Computed values

crystal	system	functional	shortest Ti–N bond length [Å]	maximum Ti–N bond length [Å]	Ti–C(ads) bond length [Å]
bare TiN (100) substrate	surface Ti atom (bonded to 5 N, and to C of the adsorbate; 0.1 Å below the adsorbate-free surface's top heavy atom; one of 2 alike) beside intact adsorbed benzaldehyde, adsorbate coverage of 0.86 per nm²	r²SCAN+rVV10	2.05	2.13	2.62